Calculated properties

We ran HSE06 on W on Hf's site in monoclinic HfO2 (P21/c) (net spin 2 μB at charge 0 and 3 μB at charge -1) (remark: the host also self-traps holes; such values missed their lab check) and found that its emission FWHM at 0 K for hole capture in charge state -1 is 0.50 eV.
We ran r2SCAN on a molybdenum interstitial defect (Mo_i) in GaN (gallium nitride) (spin state with total moment 3 μB for defect charge +3 and 2 μB for defect charge +2) (remark: such values missed their lab check) and found that its PL band width W(0 K) for electron capture by the +3 state is 0.38 eV.
When interstitial B in diamond cubic Si (Fd-3m) (net spin 1 μB at charge 0 and 0 μB at charge -1) is calculated with HISS (remark: one charge is never the lowest (negative U); such values missed their lab check), the emission FWHM at 0 K for hole capture in charge state -1 is 0.16 eV.
When a tantalum interstitial defect (Ta_i) in 4H-silicon carbide (spin state with total moment 0 μB for defect charge +3 and 1 μB for defect charge +2) is calculated with r2SCAN (remark: such values missed their lab check), the PL band width W(0 K) for electron capture by the +3 state is 0.34 eV.
We ran DD-r2SCAN on an iridium atom occupying a silicon lattice site (Ir_Si) in beta-silicon nitride (P63/m, hexagonal) (spin state with total moment 0 μB for defect charge +1 and 1 μB for defect charge 0) (remark: such values missed their lab check) and found that its PL band width W(0 K) for electron capture by the +1 state is 0.53 eV and its emission FWHM at 0 K for hole capture in charge state 0 is 0.51 eV.
When an arsenic atom occupying an oxygen lattice site (As_O) in α-quartz silica (P3221, trigonal) (spin state with total moment 1 μB for defect charge 0 and 0 μB for defect charge -1) is calculated with HISS (remark: a lower state was found; such values missed their lab check), the PL band width W(0 K) for electron capture by the 0 state is 0.61 eV and the emission FWHM at 0 K for hole capture in charge state -1 is 0.62 eV.
When a platinum atom occupying a silicon lattice site (Pt_Si) in zinc blende Si0.5Ge0.5 (F-43m, cubic) (ordered alloy, total magnetic moment 1 μB for q = +1 and 2 μB for q = 0) is calculated with DD-r2SCAN (remark: the same atoms are lower as another defect; the spin is unsure; such values missed their lab check), the PL band width W(0 K) for electron capture by the +1 state is 0.09 eV and the emission FWHM at 0 K for hole capture in charge state 0 is 0.07 eV.
When an oxygen vacancy (V_O) in alpha-aluminum oxide (R-3c, rhombohedral) (spin state with total moment 1 μB for defect charge +1 and 0 μB for defect charge 0) is calculated with r2SCAN (remark: such values missed their lab check), the PL band width W(0 K) for electron capture by the +1 state is 0.75 eV and the emission FWHM at 0 K for hole capture in charge state 0 is 0.78 eV.
We ran HISS on a mercury atom occupying a zirconium lattice site (Hg_Zr) in monoclinic zirconium dioxide (M_tot = 1 μ_B at q = +1, M_tot = 0 μ_B at q = 0, metastable state at q = +1) (remark: such values missed their lab check) and found that its PL band width W(0 K) for electron capture by the +1 state is 0.55 eV.